Task: estimate the CCSD(T)//ωB97X-D3(BJ) result for the vapor-phase elimination of atomic H from H2Se to give SeH (remark: not checked against measurements).
Answer: bond strength (BDE, 0 K) 3.30 eV

Task: estimate the B2GP-PLYP-D3(BJ)//ωB97X-D3(BJ) result for the vapor-phase elimination of atomic Br from CHBr3 to give CHBr2 (remark: not checked against measurements).
Answer: bond strength (BDE, 0 K) 2.50 eV